Relaxed structures from a DFT study of Hf on Al's site next to Si on Al's site in Al2O3 (R-3c)

They can include metastable forms, forms that only their symmetry keeps from distorting, and reference structures, such as a clean host or a free molecule. Many lattices were held, and may come from another functional. Learned potentials proposed many of the starting structures, and made any amorphous part.

A supercell with the defect (74 Al, 1 Hf, 114 O and 1 Si atoms, charge -1, net moment 1 μB), relaxed in HSE06:
190
Lattice="4.7596 10.9917 -4.3321 7.1393 -9.6178 -4.3321 -11.8989 -1.374 -4.3321" pbc="T T T"
Al -0.001 -0.003 -11.08
Al -0.01 -2.745 -10.572
Al -2.378 1.364 -10.572
Al 2.396 1.376 -10.599
O -0.9 -4.205 -9.831
O -0.668 1.323 -9.831
O 4.04 1.263 -9.75
O 1.664 2.86 -9.752
O -0.925 4.139 -9.753
O -3.125 -5.444 -9.749
O -3.128 -2.962 -9.739
O 1.657 -2.872 -9.748
O 4.038 -1.263 -9.748
O -0.63 -1.229 -9.739
O 1.517 0.015 -9.749
O 6.218 0 -9.742
O -3.381 0.068 -9.739
O -3.102 2.871 -9.748
O -3.12 5.384 -9.747
Al -4.782 -5.505 -8.905
Al 0.024 -5.512 -8.916
Al 2.398 -1.389 -8.905
Al 7.142 -1.377 -8.898
Al 4.768 2.744 -8.905
Al -4.756 2.771 -8.905
Al 0.002 2.776 -8.916
Al -2.406 6.869 -8.904
Al -2.376 -4.26 -8.475
Al -4.88 0.065 -8.475
Al 0.117 0.072 -8.475
Al -4.763 -8.254 -8.42
Al 2.399 -4.134 -8.427
Hf -2.38 -1.374 -8.378
Al 4.77 0.001 -8.419
Al 9.519 0 -8.436
Al -2.379 4.144 -8.427
Al 2.387 4.108 -8.423
Al -4.764 8.247 -8.423
O -1.428 -2.978 -7.697
O -4.245 -1.398 -7.697
O -1.468 0.252 -7.697
O -3.824 -9.628 -7.597
O -6.419 -8.354 -7.593
O -1.654 -8.368 -7.58
O -4.039 -6.776 -7.576
O 0.741 -6.78 -7.584
O -1.442 -5.579 -7.595
O -6.23 -5.506 -7.591
O 3.316 -5.499 -7.578
O -4.044 -4.265 -7.587
O 0.784 -4.289 -7.573
O 5.494 -4.231 -7.581
O -6.486 -2.657 -7.572
O 3.124 -2.643 -7.592
O 7.868 -2.643 -7.592
O 0.956 -1.37 -7.587
O 5.684 -1.383 -7.593
O 10.443 -1.367 -7.581
O -6.49 -0.085 -7.596
O 3.127 -0.11 -7.575
O 7.874 -0.117 -7.581
O -4.051 1.512 -7.587
O 0.792 1.54 -7.596
O 5.49 1.502 -7.598
O 10.241 1.483 -7.581
O -6.228 2.763 -7.576
O -1.438 2.823 -7.572
O 3.314 2.751 -7.58
O 8.056 2.751 -7.592
O -4.033 4.026 -7.591
O 0.741 4.031 -7.584
O 5.487 4.019 -7.583
O -6.405 5.614 -7.593
O -1.656 5.62 -7.578
O 3.107 5.592 -7.575
O -3.843 6.873 -7.581
O 0.917 6.859 -7.559
O -6.405 8.135 -7.591
O -1.663 8.129 -7.573
O -4.023 9.725 -7.583
Al -7.14 -6.877 -6.741
Al -2.386 -6.893 -6.733
Al 2.382 -6.868 -6.732
Al -4.829 -2.776 -6.737
Al 0.058 -2.795 -6.737
Al 4.766 -2.746 -6.741
Al 9.517 -2.746 -6.748
Al -7.156 1.39 -6.733
Al -2.369 1.447 -6.737
Al 2.402 1.38 -6.733
Al 7.142 1.374 -6.748
Al -4.765 5.5 -6.741
Al -0.003 5.497 -6.732
Al 4.758 5.495 -6.733
Al -2.379 9.619 -6.733
Al -4.759 -5.496 -6.263
Al 0.002 -5.517 -6.264
Al 4.761 -5.501 -6.258
Al -7.159 -1.366 -6.264
Al 2.379 -1.374 -6.263
Al -9.525 2.732 -6.267
Al -4.759 2.747 -6.263
Al 0.017 2.76 -6.264
Al 4.749 2.761 -6.267
Al -2.377 6.873 -6.258
Al 7.135 6.87 -6.258
Al 2.383 -9.616 -6.246
Al 7.147 -1.368 -6.24
Al 2.377 6.871 -6.246
Si -2.38 -1.375 -5.719
O 6.328 0.134 -5.499
O 4.035 -9.73 -5.422
O 1.652 -8.134 -5.41
O 6.411 -8.134 -5.411
O -0.915 -6.882 -5.411
O 3.84 -6.87 -5.415
O -3.104 -5.631 -5.416
O 1.655 -5.624 -5.411
O 6.407 -5.614 -5.416
O -5.544 -4.033 -5.423
O -0.709 -4.036 -5.389
O 4.036 -4.021 -5.415
O -3.41 -2.904 -5.406
O 1.505 -2.785 -5.423
O -8.078 -2.744 -5.411
O 6.203 -2.748 -5.415
O -10.251 -1.487 -5.41
O -5.52 -1.49 -5.389
O -0.541 -1.502 -5.406
O 4.017 -1.497 -5.421
O -7.882 0.111 -5.411
O 1.669 0.126 -5.416
O -3.189 0.283 -5.406
O -10.445 1.364 -5.418
O -5.704 1.381 -5.416
O -0.91 1.403 -5.389
O 3.83 1.385 -5.419
O -7.874 2.624 -5.42
O 1.658 2.648 -5.412
O -3.101 2.696 -5.423
O 6.367 2.68 -5.416
O -5.472 4.226 -5.421
O -0.716 4.245 -5.411
O 4.024 4.24 -5.418
O -3.296 5.505 -5.415
O 1.458 5.498 -5.41
O 6.214 5.501 -5.416
O -0.73 6.76 -5.415
O 4.029 6.758 -5.41
O 1.649 8.358 -5.422
O 6.409 8.353 -5.415
O 3.836 9.614 -5.422
Al 4.756 -8.245 -4.566
Al -2.371 -4.171 -4.555
Al 2.393 -4.145 -4.572
Al -9.526 -0.006 -4.573
Al -4.806 0.016 -4.555
Al 0.037 0.031 -4.555
Al 4.734 -0.013 -4.584
Al -2.367 4.144 -4.572
Al 2.378 4.13 -4.573
Al 4.761 8.247 -4.566
Al 2.378 -6.876 -4.091
Al -4.786 -2.773 -4.079
Al 0.035 -2.758 -4.079
Al 4.74 -2.759 -4.095
Al -7.154 1.374 -4.091
Al -2.388 1.409 -4.079
Al 2.388 1.386 -4.091
Al 0.005 5.497 -4.091
Al 4.753 5.503 -4.087
O 3.278 0 -3.252
O 0.915 4.116 -3.251
O 3.093 5.377 -3.266
O 3.108 -5.391 -3.249
O 0.93 -4.132 -3.241
O -1.631 -2.891 -3.241
O 3.099 -2.871 -3.245
O -4.067 -1.264 -3.24
O 0.74 -1.262 -3.227
O -6.229 0.009 -3.243
O -1.44 0.032 -3.24
O -4.037 1.271 -3.226
O 0.743 1.268 -3.243
O -1.647 2.871 -3.241
O 3.099 2.868 -3.248
Al -2.38 -1.374 -2.465
Al 2.38 -1.378 -2.4
Al 0.001 2.746 -2.401
Al 0 -0.004 -1.914
